First-principles data

compound	space group	functional	ρλ along the worst axis [×10⁻¹⁶ Ω m²]
tetragonal Y2Ni4GeAs3	#115	r2SCAN meta-GGA	26.4